Compound; Symmetry; Method; Remark; Result; measured
Ni48Ag13Ge18; P-3; r²SCAN; -; formation energy -0.16 eV/atom; -
CaO; P63/mmc; HSE06; -; computed least direct gap 5.84 eV; CaO (NaCl type, Fm-3m): smallest direct gap = 6.88 eV (single crystal, 2 K, direct gap at X point)
MoCd7As15Se(010) surface; P1; r2SCAN+rVV10; perhaps lowered by a distortion; surface energy 0.48 J/m2; -
Cu3Te4; P-3m1; r2SCAN+rVV10; -; formation energy 0.05 eV/atom; -